Hf2Ba3O7 (I4/mmm), substitutional Y impurity at the Ba site (9-fold site), 1 in 6
functional: r2SCAN
remark: doubtful
energy of substitution: 1.1 eV

Mo3WSe5Te3 (Pm), neutral Se interstitial, 24-atom cell, from the pure elements
functional: HSE06
remark: doubtful: it includes the strain energy of another functional's geometry
E_f: 2.5 eV

Ga5PAs2Sb2(010) surface (Cm), 6.1 Å film
functional: PBEsol+D3(BJ)
ionization potential (IP): 4.9 eV

VHf2Te6 (C2/m)
functional: HSE06+D3(BJ)
remark: doubtful: it includes the strain energy of another functional's geometry
ΔEf: -0.8 eV per atom

Mg8PSe7 (Imma), middle pair
functional: HSE06
theoretical largest Eg near the Fermi energy: 1.648 eV
theoretical gap between the highest occupied and lowest unoccupied levels: 1.464 eV
total spin magnetic moment of the cell: 2 μ_B
maximum local spin moment: 0.492 μ_B
pair interaction energy E_int (negative values indicate attraction): -0.032 eV

AgCuZn2 (Imma)
functional: PBEsol
remark: doubtful: the cell and its end members may not have kept one structure
mixing energy relative to ZnAg and ZnCu in the Fd-3m structure: 30.40 meV atom⁻¹

FeNi, film with its surfaces parallel to the (110) planes, about 10 Å thick ({110} on the underlying cubic axes), with Mn for the outermost Fe
functional: HSE12s
D(E) averaged from about 0.2 eV below to about 0.2 eV above EF: 0.227 states/eV per atom
spin polarization near the Fermi level: 9.21 %
maximum local spin moment: 4.386 μ_B

AlAu4Mg2Sr(10-10) surface (R-3m), 5.2 Å film
functional: PBEsol
D(E) averaged from about 0.2 eV below to about 0.2 eV above EF: 0.439 states/eV per atom

CaAl2Si2-type Mg2BaAs2
functional: HSE12s+SOC
theoretical band gap: 1.5 eV

BiPd8Pt2(100) surface (C2/m), 6.9 Å film
functional: HSEsol
remark: doubtful: it includes the strain energy of another functional's geometry
surface energy: 2.1 J m-2

Zn3SSe2(100) surface (I-4m2), 7.8 Å film
functional: HSE06
average distance from each atom to its closest neighbor: 2.357 Å
slab thickness between the outermost nuclei: 6.344 Å
smallest interatomic separation: 2.291 Å

Ni3SrGe2 (P63/mmc)
functional: r2SCAN
ΔEf: -0.5 eV per atom

Al2CuAu6(010) surface (Fmmm), 11.2 Å film
functional: r2SCAN
average distance from each atom to its closest neighbor: 2.629 Å
slab thickness between the outermost nuclei: 9.002 Å
smallest interatomic separation: 2.583 Å

Rh3Ir (Pm-3m)
functional: LDA
D(E) averaged from about 0.2 eV below to about 0.2 eV above EF: 1.262 states/eV per atom
average Fermi velocity: 5.122 10⁵ m/s

NiSrSi2 (R-3m), substitutional In impurity at the Si site, 1 in 16
functional: r2SCAN+SOC
D(E) averaged from about 0.4 eV below to about 0.4 eV above EF: 0.374 states/eV per atom

SnPb5Te6 (P2/m), neutral Pb on the Te site (site 4 of 4), 24-atom cell, from the pure elements
functional: PBEsol
E_f: 2.0 eV

YLaPS(11-20) surface (R3m), 10.1 Å film
functional: PBEsol
D(E) averaged from about 0.2 eV below to about 0.2 eV above EF: 0.369 states/eV per atom

Pd3Cu4 (R-3)
functional: PBEsol
remark: doubtful
D(E) averaged from about 0.4 eV below to about 0.4 eV above EF: 0.602 states/eV per atom

Al4ZnCu3La2 (P-4m2), neutral Al vacancy (site 2 of 3), 30-atom cell, from the pure elements
functional: PET-OMat-S (machine-learned potential)
E_f: 2.1 eV

Zn2AuTi(110) surface (F-43m), 8.8 Å film
functional: LDA
remark: doubtful: it includes the strain energy of another functional's geometry
surface energy: 1.6 J m-2

InAg5Au6(001) surface (Immm), 12.2 Å film
functional: AM05
remark: doubtful: it includes the strain energy of another functional's geometry
surface energy: 1.3 J m-2

AlCo4Y (P-6m2), substitutional Pt impurity at the Co site (6-fold site), 1 in 24
functional: WC
D(E) averaged from about 0.4 eV below to about 0.4 eV above EF: 1.130 states/eV per atom
spin polarization near the Fermi level: -55.56 %
total spin magnetic moment of the cell: 25.68 μ_B
maximum local spin moment: 1.362 μ_B

Tl2TeCl2Br4 (C2/m)
functional: r2SCAN+rVV10
theoretical band gap: 2.2 eV

Si2GeSn (Pmm2), substitutional Sb impurity at the Sn site (next to 2 Ge and 2 Sn), 1 in 8
functional: r2SCAN+SOC
remark: doubtful: it includes the strain energy of another functional's geometry
energy of substitution: 0.5 eV